formula; symmetry; case; theory; remark; result
Ca3Ag2Zn; P4/mmm, No. 123; zirconium at the calcium position (ZrCa) (next to 4 Ag and 4 Zn), 1 of 12 replaced; r2SCAN+D3(BJ)-ATM; -; D(E) averaged from about 0.4 eV below to about 0.4 eV above EF 0.605 states/eV per atom
Ni2Ge3O8; C2/m, No. 12; (100) surface, 14.1 Å thick film; TASK; -; maximum local spin moment 1.718 μ_B
Ga2Al3N3P2; R3m; Ge substituting for P (next to 1 Al and 3 Ga), 1 in 8; HSE06; doubtful: it includes the strain energy of another functional's geometry; ΔE_sub 1.86 eV
Pb2SnS2Se; P-3m1, No. 164; (11-20) surface, 8.4 Å thick film; HISS; -; calculated electronic band gap 1.78 eV
Zr3Pt4Si4; Immm, No. 71; -; r²SCAN; -; "lattice parameter a 4.025 Å; b lattice parameter 6.802 Å; lattice parameter c 13.05 Å"
TiSe2; -; sulfur at the selenium position (SSe) in a sheet, 1 of 24 replaced; r²SCAN; -; "lattice parameter a 3.549 Å; thickness excluding van der Waals radii 3.072 Å; mean distance between the dopant and its 3 nearest neighbours 2.417 Å; relative variation of the area per atom -0.326 %"
BaSi2; P6/mmm, No. 191; (10-11) surface, 8.7 Å thick film; r2SCAN+SOC; -; D(E) averaged from about 0.2 eV below to about 0.2 eV above EF 0.373 states/eV per atom
Sb6Se4S2Te3; P-1; -; HSE06+D3; -; reciprocal of the direction-averaged inverse hole effective mass 0.417 m_e
Ti2MnPt2CuAl2; P-4m2, No. 115; germanium at the aluminum position (GeAl), 1 of 8 replaced; vdW-DF3-opt1; doubtful: it includes the strain energy of another functional's geometry; ΔE_sub 1.25 eV
CdHg2SeTe2; I-4m2, No. 119; antimony at the tellurium position (SbTe), 1 of 10 replaced; HSE06; doubtful; "total magnetic moment per cell 0.250 μ_B; maximum local spin moment 0.047 μ_B"
CsCdBiBr6; P312, No. 149; (11-20) surface, 14.5 Å thick film; HSE06; -; surface formation energy 0.10 J m⁻²
C2NH8Br; P2_1/m, No. 11; chlorine at the bromine position (ClBr), 1 of 4 replaced; HSE06+D3; -; "calculated largest eigenvalue gap in the neighborhood of the Fermi level 6.350 eV; calculated electronic gap between occupied and empty levels 6.350 eV"
SrZrCu10; Pmmm, No. 47; neutral copper vacancy (VCu) (site 4 of 5), 24-atom host supercell, chemical potentials taken from the elemental phases; r²SCAN; -; E_form 0.86 eV
S; P3_221, No. 154; substitutional lead (PbS), 1 of 54 replaced; LDA; doubtful: it includes the strain energy of another functional's geometry; ΔE_sub -0.06 eV
HfSSe; C2/m; sheet, 5 layers; HSE06+D3(BJ); -; "calculated lowest direct bandgap 1.486 eV; reciprocal of the direction-averaged inverse hole effective mass 0.213 m_e"
Ag3Cu2; P4/nmm, No. 129; -; HSE06; -; D(E) averaged from about 0.2 eV below to about 0.2 eV above EF 0.253 states/eV per atom